First-principles data

rock-salt MgS in Fm-3m, +2.25% biaxial strain in the (111) plane, other dimensions held
functional: DFT-PBE
effective mass of electrons: 0.35 mₑ

Ba2HfZrO6 in Fm-3m, No. 225, -3% biaxial strain in the (001) plane
functional: DFT-PBEsol
remark: doubtful
hole effective mass mh* harmonically averaged over directions: 1.152 mₑ